Calculations on the reaction Ru(C2H5)Cp(CO)2* + O* → Ru(cyclo[CCHCHCHCH])(C2H5)(CO)2* + OH* on Ru(10-11) with optB88-vdW//rev-vdW-DF2 (remark: the same calculation in rev-vdW-DF2 missed its lab check) yield a ΔE‡ from the separately adsorbed reactants of 0.95 eV.
Calculations on the reaction MoCp(CO)2(NO)* + O* → Mo(cyclo[CCHCHCHCH])(CO)2(NO)* + OH* on Mo(110) precovered with 11.4 O per nm² (in-plane cell area 1.75 nm²) with optB88-vdW//rev-vdW-DF2 (remark: the same calculation in rev-vdW-DF2 missed its lab check on clean surfaces' barriers; the layer rearranges into a higher form than its reference, and a lower one may exist; the layer rearranges into a lower form than its reference; the layer has a lower arrangement that the search missed) yield a ΔE‡ from the separately adsorbed reactants of 2.17 eV.
With rev-vdW-DF2, we obtain for the reaction Rh(EtCp)(cod)* + O* → Rh(cod)* + cyclo[C(CH2CH3)(O)CHCHCHCH]* on Rh(111) precovered with 7.6 O per nm² (1.57 nm² cell, cod: 1,5-cyclooctadiene) (remark: this method missed its lab check on clean surfaces' barriers; includes a transfer of charge that depends on the cell, and is probably overstated; the layer has a lower arrangement that the search missed; the barrier may be too high, as the path starts above the reactants' lowest state; the layer rearranges into a higher form than its reference, and a lower one may exist; the search may have missed a lower arrangement of the layer; the barrier may be too low, as DFT didn't follow the whole path; a lower path may have been missed; DFT didn't follow the whole path) a ΔE‡ from the separately adsorbed reactants of 2.13 eV.
Calculations on the reaction ZrF* + H* → Zr* + HF* on Al-terminated D023-ZrAl3(110) with RPBE//rev-vdW-DF2 (remark: the saddle is only one stage's, and another may be higher; DFT didn't follow the whole path) yield a ΔE‡ from the separately adsorbed reactants of 2.55 eV.
With r2SCAN+rVV10//rev-vdW-DF2, we obtain for the elementary step IrCl(CO)₃* + Al* ⟶ Ir(CO)₃* + AlCl* on Al-precovered Ir(111) at 11.6 Al per nm² (in-plane cell area 1.03 nm²) (remark: the same calculation in rev-vdW-DF2 missed its lab check on clean surfaces' barriers; the surface itself rearranges; an adsorbed state may be short-lived; it may split as it lands; the layer rearranges into a higher form than its reference, and a lower one may exist; the barrier may be too high, as the path starts above the reactants' lowest state; the search may have missed a lower arrangement of the layer; the path may rise further; only an estimate, as no saddle converged) a ΔE‡ from the separately adsorbed reactants of 2.07 eV.
With r2SCAN+rVV10//rev-vdW-DF2, we obtain for the elementary step Al(CH₃)₃F* + RuF₄* → Al(CH₃)₂F* + Ru(CH₃)F₄* on Al/Ru-terminated RuAl(110) (remark: the same calculation in rev-vdW-DF2 missed its lab check; a bond is so stretched that an adsorbate may be little more than its pieces; the energy of spin polarization is rev-vdW-DF2's; the path may not begin at the reactant's pose; the slab's lower magnetic state isn't used; further bonds break past the saddle) a ΔE‡ from the separately adsorbed reactants of 0.88 eV.
With r2SCAN+rVV10//rev-vdW-DF2, we obtain for the reaction TiCpCl3* + SiCl3* → TiCpCl2* + SiCl4* on Si-terminated C49-TiSi2(021) (axes a < c < b) (remark: the same calculation in rev-vdW-DF2 missed its lab check; an adsorbed state has a lower form, perhaps behind a barrier; a lower path, on which other bonds change too, may exist) a ΔE‡ from the separately adsorbed reactants of 1.94 eV.
Calculations on the reaction Ni(CH3CH(CH2)CH3)(tmeda)Cl* + H* → Ni(tmeda)Cl* + CH3CH(CH3)CH3* on Al-terminated NiAl(100) (tmeda: tetramethylethylenediamine) with optB88-vdW//rev-vdW-DF2 (remark: the same calculation in rev-vdW-DF2 missed its lab check; a lower path, on which other bonds change too, may exist; the barrier may be far too high, as the path may not begin at the reactant's lowest pose; only an estimate, as no saddle converged) yield a ΔE‡ from the separately adsorbed reactants of 1.70 eV.